Calculated properties

DFT (PBEsol) run on perovskite ScVO3, (001) facet, 5.0 Å thick film finished: surface energy = 1.57 J/m2
DFT (PBEsol) run on Fe5Ni3Ir3Ga (space group C2) finished: total magnetic moment per atom = 1.12 μB/atom
DFT (PBEsol) run on Sr2NiO3Cl (space group P4/nmm), (100) facet, 5.7 Å thick film finished: average DOS within approximately ±0.2 eV of the Fermi level = 0.257 states/eV per atom, spin polarization ratio near the Fermi energy = -15.64 %, maximum site-projected spin moment = 0.901 μ_B
DFT (PBEsol) run on Y8GeP3Se4 (space group R-3m), P-site S (S_P), 1 in every 6 substituted finished: average DOS within approximately ±0.4 eV of the Fermi level = 0.315 states/eV per atom
r2SCAN+rVV10 run on V2MoMn (space group Pmma) finished: mean atomic volume = 12.9 Å^3/atom
MS-PBEl run on Ir4InSe8 (space group F-43m) (remark: doubtful: it includes the strain energy of another functional's geometry) finished: enthalpy of formation = -0.24 eV atom⁻¹
HSE06 hybrid DFT run on YSc2Hf3C3N3 (space group Cm) finished: computed electronic band gap = 0.00 eV
vdW-DF-C09 run on PdCuF6 (space group R-3), Cd substituting for Cu, 1 in 4 (remark: doubtful: it includes the strain energy of another functional's geometry) finished: energy of substitution = -2.22 eV
r2SCAN meta-GGA run on BaAuSn (space group Imm2), (100) facet, 7.4 Å thick film finished: average DOS within approximately ±0.2 eV of the Fermi level = 0.578 states/eV per atom
WC run on MgFe2P2O8 (space group P1), neutral O vacancy (V_O) (site 7 of 8), vs. pure elements, 26 atoms/cell (remark: doubtful: it includes the strain energy of another functional's geometry) finished: formation energy E_f = 4.43 eV
r2SCAN meta-GGA run on Ti2Ir6B (space group Fm-3m), Ti-site vanadium, 1 in every 8 substituted finished: energy of substitution = 1.83 eV
r2SCAN+rVV10 run on Sc2GeSb2Te7 (space group P-3m1) finished: lattice parameter a = 4.203 Å, lattice parameter c = 24.17 Å
HSE06 hybrid DFT run on TiCoNi4Al4 (space group P1) finished: average DOS within approximately ±0.4 eV of the Fermi level = 0.345 states/eV per atom
r2SCAN meta-GGA run on Ti3CrC4 (space group R-3m) finished: lattice parameter a = 3.036 Å, lattice parameter c = 29.39 Å
optB88-vdW run on Sc6As2S (space group C2/m) finished: mean atomic volume = 20.3 Å^3/atom
r2SCAN+rVV10 run on Fe6Ga (space group R-3m) finished: average DOS within approximately ±0.2 eV of the Fermi level = 0.467 states/eV per atom, spin polarization ratio near the Fermi energy = -26.38 %, maximum site-projected spin moment = 2.778 μ_B
rMS-RPBEl run on TaRuFeAl (space group F-43m) finished: computed electronic band gap = 0.39 eV
r2SCAN meta-GGA run on CaZnP (space group C2/m) finished: lattice parameter a = 9.819 Å, cell length b = 4.074 Å, lattice parameter c = 6.455 Å, density = 3.571 g/cm^3, average nearest-neighbor distance = 2.606 Å, angle between the a and c axes of the conventional cell = 100.7 °
DFT-LDA run on CaMgCu (space group P31m), neutral Cu vacancy (V_Cu) (next to 6 Ca and 3 Mg), 27-atom simulation cell finished: average DOS within approximately ±0.4 eV of the Fermi level = 0.642 states/eV per atom
MACE-MPA-0 (machine-learned potential) run on YNi2Ge (space group P63/mmc) finished: enthalpy of formation = -0.60 eV atom⁻¹
r2SCAN meta-GGA run on Na2SrO2 (space group P-3m1), (11-20) facet, 5.6 Å thick film finished: conduction band minimum below the vacuum level = 1.64 eV
r2SCAN+rVV10 run on MgInBr3 (space group Pnma), (010) facet, 5.9 Å thick film finished: conduction band minimum below the vacuum level = 2.79 eV
DFT-LDA run on In5GaP5Sb (space group Pmm2), neutral P vacancy (V_P) (site 4 of 5), vs. pure elements, 24 atoms/cell (remark: doubtful: it includes the strain energy of another functional's geometry) finished: formation energy E_f = 2.71 eV
r2SCAN meta-GGA run on Sc4IrZn3 (space group P4/mmm), neutral Sc antisite on the Zn site (Sc_Zn) (site 1 of 3), 32-atom simulation cell finished: average DOS within approximately ±0.4 eV of the Fermi level = 0.742 states/eV per atom